First-principles data

formula, theory, activation barrier from the adsorbed reactant [eV]
"breakdown of surface-bound SiH₃SiHSiH₃ to adsorbed SiH₃SiH and SiH₃ fragments on (010)-oriented ScSi (Sc/Si surface termination, unit cell edges c < a < b)", RPBE//rev-vdW-DF2, 0.47